Calculated properties

With r2SCAN, we obtain for orthorhombic Y₃TcO₇ [Amm2] a mass density of 5.58 g/cc, a decomposition energy (negative if stable) of 18 meV atom⁻¹ and a cohesive energy of 6.69 eV/atom.